Q: What does r²SCAN+SOC give for Hf replacing Ta (HfTa) in TaIrCoAl intermetallic in No. 99 (1 in every 8 substituted) (remark: doubtful: it includes the strain energy of another functional's geometry)?
A: The substitutional energy is -0.22 eV.

Task: estimate the r²SCAN+SOC result for B replacing C (BC) (site 2 of 3) in NbSi$_4$C$_5$ in No. 119 (1 in every 25 substituted) (remark: doubtful: it includes the strain energy of another functional's geometry).
Answer: substitutional energy 1.37 eV

Q: What does MS-B86bl give for the (11$\bar{2}$0) facet of KAsSeO$_6$ in No. 149 (thickness t = 7.3 Å)?
A: The EA is 4.20 eV.

Task: estimate the DFT-PBEsol result for a neutral Cu-on-Fe antisite in Fe2Ni9Cu in P4/mmm (48-atom cell).
Answer: mean outward displacement of first-shell atoms from the defect site 0.013 Å and largest displacement of a host atom 0.016 Å

Q: What does DFT (LDA) give for a neutral Ba vacancy (VBa) (12-fold site) in barium bismuth oxide (Ba$_5$Bi$_3$O) in No. 69 (36 atoms per supercell)?
A: The mean density of states in a window of roughly ±0.4 eV centred on E$_F$ is 0.238 states/eV per atom.

Task: estimate the r²SCAN+rVV10 result for a neutral Ta antisite on the Te site (Ta_Te) (next to 3 Ta) in HfS2TaTe2 in No. 156 (periodic cell with 24 atoms).
Answer: mean density of states in a window of roughly ±0.4 eV centred on E$_F$ 0.377 states/eV per atom

Q: What does r²SCAN+SOC give for SrRuP in P4/nmm?
A: The formation energy per atom is -0.95 eV atom⁻¹.

Task: estimate the CHGNet 0.3.0 (machine-learned potential) result for thallium chromium fluoride (Tl$_2$CrF$_6$) in No. 164.
Answer: C$_{11}$ 19.23 GPa, C$_{12}$ 31.50 GPa, C$_{13}$ 9.17 GPa, C$_{33}$ 34.58 GPa and C$_{44}$ -3.96 GPa